DFT results

| compound | case | theory | remark | result |
|---|---|---|---|---|
| OH-terminated α-cristobalite SiO<sub>2</sub>(101) bearing 4.9 single Si–OH groups per square nanometer | C atom (in a molecule with no bond to the surface; bonded to 2 H, C and S) of intact adsorbed HexSH, surface concentration Γ = 0.61 nm⁻² | PBEsol ΔSCF on r2SCAN+rVV10 geometries | its lab check passed, but had no case like this | C 1s XPS peak position on a binding-energy scale zeroed at the adsorbate-free surface's vacuum level and calibrated with one measured line 290.81 eV |
| clean Ru(0001) surface | C atom (bonded to 3 H and C) of intact adsorbed butanal, surface concentration Γ = 0.99 nm⁻² | PBEsol ΔSCF on r2SCAN+rVV10 geometries | its lab check passed, but had no case like this; the hole is probably overscreened in this small cell; a charge-transfer final state, so the main line may lie higher | C 1s core-level binding energy relative to E<sub>F</sub> (calibrated against one experimental peak) 284.82 eV |
| Mo(110) with one threefold-site O atom per two top-layer Mo atoms (2×1 periodicity) | C atom (bonded to 3 H and N; one of 3 alike) of intact adsorbed NMe3, surface concentration Γ = 0.89 nm⁻² | PBEsol ΔSCF on r2SCAN+rVV10 geometries | its lab check passed, but had no case like this | C 1s core-level binding energy relative to E<sub>F</sub> (calibrated against one experimental peak) 285.43 eV |
| bare monoclinic HfO2(001) | C atom (bonded to 3 H and C) of intact adsorbed acetic acid, coverage 0.95 per nm² | PBEsol ΔSCF on r2SCAN+rVV10 geometries | its lab check passed, but had no case like this; the surface is metastable, as it has a lower form; at best metastable, as a reacted form is lower; a bond of the surface opens | C 1s XPS peak position on a binding-energy scale zeroed at the adsorbate-free surface's vacuum level and calibrated with one measured line 290.46 eV |